First-principles data

Formula; Symmetry; System; Method; Remark; Formation energy [eV per atom]
AlOCl (aluminum oxychloride); -; freestanding sheet; GGA-PBE; doubtful: it includes the strain energy of another functional's geometry; -2.37
HfMo2N3; P63/mmc; -; GGA-PBE; -; -0.88